Simulation summary

crystal; space group; case; theory; mean atomic volume [Å3/atom]
Ga5AlP6; Cm; -3% uniaxial strain along [010]; GFN1-xTB (tight binding); 22
Lu4Fe13C4; Cmmm; -; PBE; 13
Co2GeSi; P2_1; uniaxial [100] strain of +1.5%; r²SCAN; 11
GaAlN2; P3m1; uniaxial [11-20] strain of -0.75%; LDA; 11